{"compound": "BiI6Sb", "space_group": "R3", "method": "DFT (PBEsol)", "remark": "doubtful: it includes the strain energy of another functional's geometry", "energy relative to the composition-weighted average of BiI3 and SbI3 in their R-3 forms [meV/atom]": 0.378}